Calculated properties

The reaction Ru(EtCp)2 → C14H17Ru* + H* (by C-H scission; Ru(EtCp)2 = bis(ethylcyclopentadienyl)ruthenium) at a full inhibitor layer of butanoic acid (bound by nPrCOOH → C4H7O2* + ½ H2; 6.1 per nm²) on bare copper(111) (10 Pa gas pressure, 1.48 nm² cell) was studied in transition-state theory on optB88-vdW//r²SCAN+rVV10 (remark: not checked against measurements; a surface atom is drawn up, over an unknown barrier; from a constrained structure, not a true saddle; the final products' energy is unknown; with estimated vibrations), where its log₁₀ of the net reaction rate per surface site (s⁻¹) at 150 °C, side reactions ignored equals -38.0, its log₁₀ of the net reaction rate per surface site (s⁻¹) at 250 °C, side reactions ignored equals -30.8 and its log₁₀ of the net reaction rate per surface site (s⁻¹) at 350 °C, side reactions ignored equals -25.9.
The reaction [C6H5O3P]H* + Ru(EtCp)2 → [C6H5O3P]Ru(EtCp)* + EtCpH (Ru(EtCp)2 = bis(ethylcyclopentadienyl)ruthenium) at a full inhibitor layer of phenylphosphonic acid (bound by PhPO3H2 → PC6H6O3* + ½ H2; 1.9 per nm²) on bare ruthenium(0001) (10 Pa gas pressure, 1.57 nm² cell) was studied in transition-state theory on rev-vdW-DF2//r²SCAN+rVV10 (remark: not checked against measurements; from a constrained structure, not a true saddle; the product can fall back, so it assumes a further step that takes 1 s; with estimated vibrations), where its log₁₀ of the net reaction rate per surface site (s⁻¹) at 150 °C, side reactions ignored equals -7.4, its log₁₀ of the net reaction rate per surface site (s⁻¹) at 250 °C, side reactions ignored equals -8.7 and its log₁₀ of the net reaction rate per surface site (s⁻¹) at 350 °C, side reactions ignored equals -7.2.
Within transition-state theory on ωB97M-V//r²SCAN+rVV10, the reaction N-H* + Ru(tmm)(CO)3 → N-Ru(CO)3(tmm·H)* (Ru(tmm)(CO)3 = tricarbonyl(trimethylenemethane)ruthenium) on aminated monoclinic HfO2(001), with 3.8 bridging NH2 and 3.8 bridging OH per nm² (1.06 nm² cell, gas at 10 Pa) (remark: r2SCAN+rVV10 missed its lab check on sticking probabilities; a lower, reacted state exists; the product can fall back, so it assumes a further step that takes 1 s; the slab has a lower form; with estimated vibrations) is found to have a log₁₀ of the net reaction rate per surface site (s⁻¹) at 150 °C, side reactions ignored of -14.1, a log₁₀ of the net reaction rate per surface site (s⁻¹) at 250 °C, side reactions ignored of -13.8, a log₁₀ of the net reaction rate per surface site (s⁻¹) at 350 °C, side reactions ignored of -13.7 and a log₁₀ of the net reaction rate per surface site (s⁻¹) at 450 °C, side reactions ignored of -13.5.
The reaction Co(CO)3(NO) → O* + C3CoNO3* at a full inhibitor layer of aniline (bound by aniline → C6H6N* + ½ H2; 4.5 per nm²), less one molecule per cell, on bare (100) face of TiN (10 Pa gas pressure, 1.78 nm² cell) was studied in transition-state theory on optB88-vdW//r²SCAN+rVV10 (remark: not checked against measurements; from a constrained structure, not a true saddle; the top may be a constrained point on the way into the layer; with estimated vibrations), where its log₁₀ of the net reaction rate per surface site (s⁻¹) at 150 °C, side reactions ignored equals 3.6, its log₁₀ of the net reaction rate per surface site (s⁻¹) at 250 °C, side reactions ignored equals 0.7 and its log₁₀ of the net reaction rate per surface site (s⁻¹) at 350 °C, side reactions ignored equals -1.9.
Within transition-state theory on ωB97M-V//r²SCAN+rVV10, the reaction Mo(PhEt)(PhEt·H)* + H2 → MoH(PhEt)(PhEt·H)* + H* (with that H on an atom that held the fragment) on methylated amorphous SiO2 (a model of SiOCH), with 2.8 Si-CH3 and 1.4 OH per nm², carrying the product of O-H* + Mo(PhEt)2 → O-Mo(PhEt)(PhEt·H)* (1.45 nm² cell, gas at 10 Pa) (remark: not checked against measurements; a by-product's leaving isn't counted; a lower path may exist; a product has no bond to the surface, and might desorb; one patch of a glass that a learned potential made; other bonds change too; the precursor's own reaction is doubtful; the product can fall back, so it assumes a further step that takes 1 s; the slab may have a lower form; with estimated vibrations) is found to have a log₁₀ of the net reaction rate per surface site (s⁻¹) at 150 °C, side reactions ignored of -13.5, a log₁₀ of the net reaction rate per surface site (s⁻¹) at 250 °C, side reactions ignored of -10.7, a log₁₀ of the net reaction rate per surface site (s⁻¹) at 350 °C, side reactions ignored of -10.6 and a log₁₀ of the net reaction rate per surface site (s⁻¹) at 450 °C, side reactions ignored of -10.8.
The reaction C2H6Si* → CH3* + CH3Si* at a full inhibitor layer of dichlorodimethylsilane (bound by SiMe2Cl2 → SiC2H6* + 2 Cl*; 2.0 per nm²) on bare W(110) (1.48 nm² cell) was studied in transition-state theory on rev-vdW-DF2//r²SCAN+rVV10 (remark: r2SCAN+rVV10 missed its lab check on layers' densities and losses; faster ways of decomposing weren't searched; other bonds change too; the product can fall back, so it assumes a further step that takes 1 s; the products may lie far above their lowest places; with estimated vibrations), where its log₁₀ of the net reaction rate per surface site (s⁻¹) at 150 °C, side reactions ignored equals 1.3, its log₁₀ of the net reaction rate per surface site (s⁻¹) at 250 °C, side reactions ignored equals 1.0, its log₁₀ of the net reaction rate per surface site (s⁻¹) at 350 °C, side reactions ignored equals 0.8 and its log₁₀ of the net reaction rate per surface site (s⁻¹) at 450 °C, side reactions ignored equals 0.6.
The reaction O-[C4H12NSi]* + MoCl5 → O-MoCl4* + [C4H12NSi]Cl at a full inhibitor layer of bis(dimethylamino)dimethylsilane (bound by SiMe2(NMe2)2 + H* → SiC4H12N* + C2H7N; 2.0 per nm²), less one molecule per cell, on amorphous MoO3 with 4.1 OH per nm² (a model of molybdenum's native oxide) (1.46 nm² cell, gas at 10 Pa) was studied in transition-state theory on rev-vdW-DF2//r²SCAN+rVV10 (remark: not checked against measurements; an unconfirmed saddle; one patch of a glass that a learned potential made; with estimated vibrations), where its log₁₀ of the net reaction rate per surface site (s⁻¹) at 250 °C, side reactions ignored equals -4.6, its log₁₀ of the net reaction rate per surface site (s⁻¹) at 400 °C, side reactions ignored equals -3.7 and its log₁₀ of the net reaction rate per surface site (s⁻¹) at 550 °C, side reactions ignored equals -3.0.
The reaction [C4H9S]* + MoO2Cl2 → Cl* + [C4H9S]MoO2Cl at a full inhibitor layer of butanethiol (bound by BuSH + OH* → C4H9S* + H2O; 5.8 per nm²) on hydroxylated h-La2O3(0001) with 10.0 OH nm⁻² (10 Pa gas pressure, 1.20 nm² cell) was studied in transition-state theory on rev-vdW-DF2//r²SCAN+rVV10 (remark: not checked against measurements; from a constrained structure, not a true saddle; in the adsorbed product the ligand only bridges to the surface; other bonds change too; the constraint may raise the top; the slab has a lower form; the surface has many forms, and lower ones may exist; with estimated vibrations), where its log₁₀ of the net reaction rate per surface site (s⁻¹) at 250 °C, side reactions ignored equals -14.9, its log₁₀ of the net reaction rate per surface site (s⁻¹) at 400 °C, side reactions ignored equals -11.9 and its log₁₀ of the net reaction rate per surface site (s⁻¹) at 550 °C, side reactions ignored equals -9.9.
Within transition-state theory on r²SCAN+rVV10, the reaction MoH(C5H5)2* + H2 → MoH2(C5H5)2* + H* (with that H on an atom that held the fragment, and then MoC10H12 leaves to the gas) on β-Si3N4(0001) with 6.0 OH and 6.0 NH per nm², carrying the product of O-H* + MoCp2H2 → O-MoH(C5H5)2* + H2 (10 Pa gas pressure, 1.50 nm² cell) (remark: not checked against measurements; an upper limit; the slab has a lower form) is found to have a log₁₀ of the net reaction rate per surface site (s⁻¹) at 150 °C, side reactions ignored of -13.8, a log₁₀ of the net reaction rate per surface site (s⁻¹) at 250 °C, side reactions ignored of -10.6, a log₁₀ of the net reaction rate per surface site (s⁻¹) at 350 °C, side reactions ignored of -8.4 and a log₁₀ of the net reaction rate per surface site (s⁻¹) at 450 °C, side reactions ignored of -6.8.